Task: estimate the RPBE//r2SCAN+rVV10 result for the reaction OH(surface) + HCl(g) → Cl(surface) + H2O(g) on α-quartz SiO2(10-10) with 7.6 vicinal silanols per nm², after replacing 0.8 OH per nm² by Cl (1.31 nm² cell) (remark: not checked against measurements).
Answer: average reaction energy from zero to this coverage 0.55 eV

Q: What does PBEsol give for rock salt GaN with Sr on 4.17% of the cation sites and Ti on 4.17% of the cation sites (stress-free, one quasi-random Ga44Sr2Ti2N48 cell) (remark: not checked against measurements)?
A: The a-axis lattice constant is 4.275 angstrom.

Task: estimate the r²SCAN result for a C–Ti defect pair (C_O–Ti_Zr) in baddeleyite (ZrO2) (charge +4, at a 3-fold site of O, C1 symmetry, atom: the defect's C, with 2 O and 1 Ti as neighbours) (remark: the structure may be metastable in r2SCAN).
Answer: Einstein wavenumber ν̃_E in the stiffest direction with the remaining atoms held fixed 1185 cm⁻¹, single-atom vibrational frequency along the axis of intermediate stiffness with all other atoms frozen 1085 cm⁻¹ and lowest principal Einstein frequency of the atom with the rest of the lattice held fixed 481 cm⁻¹

Task: estimate the r²SCAN result for a F–H defect pair (F_O–H_i) in rhombohedral LaAlO3 (charge 0, C1 symmetry, local vibrational mode: the 2nd highest of 3).
Answer: harmonic wavenumber 1391 cm⁻¹, vibrational wavenumber in the harmonic approximation using a cell with 80 sites and a single k point 1412 cm⁻¹ and harmonic frequency with the defect's H replaced by D 1001 cm⁻¹

Q: What does PBEsol give for N at the Σ19 (331)[1-10] symmetric tilt grain boundary in fcc Cu (0.9 solute atoms per nm²) (remark: the same calculation in r2SCAN missed its lab check)?
A: The segregation energy at the most favorable segregation site, referenced to the lowest-energy bulk Cu site (negative means segregation is favorable) is -0.74 eV.

Task: estimate the PBEsol on rescaled r2SCAN geometries result for the V_Si–P complex in orthorhombic TiSi2 [Fddd] (remark: not checked against measurements; the lowest interstitial has a host atom off its site, which may take a high barrier to reach; in the undisturbed crystal it would dissolve less, bind to vacancies more strongly and perhaps move faster).
Answer: base-10 logarithm of the number of vacancies per host atom needed to bind half of the phosphorus atoms at 100 °C -73.2, base-10 logarithm of the number of vacancies per host atom needed to bind half of the phosphorus atoms at 400 °C -40.3 and base-10 logarithm of the number of vacancies per host atom needed to bind half of the phosphorus atoms at 800 °C -25.1

Task: estimate the HSE06 on r2SCAN geometries result for an H atom (neighbours Ga at 1.67 Å (which has 3 O), Ga at 1.89 Å (4 O); nearest O at 2.52 and 2.54 Å) at an O vacancy holding one H (charge +1; as H on metal; the missing O was bonded to 3 Ga; nearest metals Ga at 1.7 Å, Ga at 2.0 Å, Ga at 2.3 Å, Ga at 3.3 Å and In at 3.5 Å) in amorphous In-Ga-O with In:Ga = 1:1 (remark: such values missed their lab check, which had only other elements; a learned potential made the glass).
Answer: ²H C_Q 0.075 MHz and electric field gradient asymmetry parameter 0.08

Q: What does LC-ωPBE-D3(BJ)/SMD//B3LYP-D4 give for the aqueous oxidation of the Ge-Ge bond of GeH3-GeH3 (a cluster model of germanium) by ClO⁻ (3 further explicit waters, etchant at 1 mol/L, one-step oxidation) (remark: this method missed its lab check)?
A: The relative Gibbs energy of the pre-reactive complex (25 °C, separated reactants as zero) is 32.3 kJ mol⁻¹, the Gibbs energy of the transition state relative to the separated reactants (2 Ge-O bonds form, Ge-Ge breaks and O-Cl breaks, 25 °C) is 161.0 kJ/mol and the ΔGPC relative to isolated reactants (T = 25 °C) is -307.8 kJ mol⁻¹.